r²SCAN run on amorphous In-Ga-Zn-O (In:Ga:Zn = 2:1:1), O atom (bonded to 1 Ga and 3 Zn; 3.02 Å from the defect) at an O vacancy (charge +2; the missing O was bonded to 1 In, 2 Ga and 1 Zn; nearest metals Ga at 2.1 Å, Ga at 2.2 Å, In at 2.7 Å, Ga at 3.0 Å and Zn at 3.1 Å) (remark: such values missed their lab check; a learned potential made the glass; includes a lasting rearrangement of the glass) finished: quadrupole coupling C_Q of ¹⁷O = 3.43 MHz, field-gradient asymmetry η = 0.52
r²SCAN run on interstitial H in amorphous In-Ga-Zn oxide (In:Ga:Zn = 5:1:6), charge -1, as a hydroxyl whose O is bonded to Zn at 2.03 Å, In at 2.16 Å, with the next O 1.52 Å from H (remark: a learned potential made the glass; this method's wavenumbers just missed their lab check) finished: harmonic O-H stretch wavenumber = 2660 cm-1, O-H bond length = 1.018 Å, Bader charge of H = 0.62 e
r2SCAN+rVV10 run on a free-standing (100) film of 6 cation layers cut from non-polar orthorhombic (Pbcn) ZrO2, indexed on a 5.0 × 5.6 × 5.2 Å cell, in-plane lattice relaxed, with areas as cut, bare (remark: not checked against measurements; the Pbcn crystal isn't quite a minimum; the film left that phase as it relaxed, and what it became depends on the search) finished: lower principal in-plane strain from the bulk's lattice (positive if tensile) = -7.70 %, higher principal in-plane strain from the bulk's lattice (positive if tensile) = -1.42 %, energy gained by relaxing the in-plane lattice = 189.1 meV per cation
DD-r2SCAN + one-dimensional multiphonon theory with HSE06 coupling run on β-Si3N4, V_{N}–V_{Si} center, on N bonded to 3 Si at 1.73 Å on average, magnetization 1 μB per cell at charge 0 and 0 μB per cell at charge -1, not the lowest-energy form at charge -1 (remark: from an extrapolated curve; other routes probably dominate; such values missed their lab check badly, and real capture can be far faster) finished: direct multiphonon capture cross-section at 300 K (hole capture at charge -1) = 7.5e-20 cm²
PBEsol run on t-phase Hf0.5Zr0.5O2 (P42/nmc) with 6.25% Al (cation-site basis) and 1.56% compensating O vacancies (O-site basis), epitaxially strained to the (111) plane of the polar phase at +1% biaxial strain, in its own lowest-energy orientation, single Hf15Zr15Al2O63 SQS (remark: the same calculation in r2SCAN+rVV10 missed its lab check; the tetragonal cell is distorted, and is tetragonal only on average) finished: mean static permittivity (at fixed strain) = 43.3, static permittivity normal to the film (at fixed strain, with its fourfold axis at about 55° to the film's normal) = 42.4, lowest principal static permittivity (at fixed strain) = 19.8, middle principal static permittivity (at fixed strain) = 52.1, highest principal static permittivity (at fixed strain) = 57.9
CCSD(T)//ωB97X-D3(BJ) run on gas-phase dissociative electron attachment e⁻ + AlMe(NCO) → Al(NCO)⁻ + CH3 (remark: not checked against measurements) finished: thermochemical threshold energy at 0 K = 1.21 eV
r2SCAN+rVV10 run on amorphous Al2O3 surface bearing 7.2 OH groups per nm², reaction O-H* + MoO2Cl2 → O-MoO2Cl* + HCl at a full inhibitor layer of bis(dimethylamino)dimethylsilane (bound by SiMe2(NMe2)2 + H* → SiC4H12N* + C2H7N; 1.8 per nm²), 1.11 nm² of surface per supercell (remark: one patch of a glass that a learned potential made; the slab has a lower form) finished: Bader charge of the reacting O atom at the transition state = -1.30 e, Bader charge of the reacting H atom at the transition state = 0.51 e, Bader charge of the reacting Mo atom at the transition state = 2.58 e, Bader charge of the reacting Cl atom at the transition state = -0.57 e
r²SCAN run on W in Im-3m, shear plane (112), shear direction [11-1], remaining stresses zero (remark: past the first instability in r2SCAN) finished: lowest phonon frequency (over a small supercell's wavevectors without the translations, negative if imaginary, at 31.5% shear strain) = -0.78 THz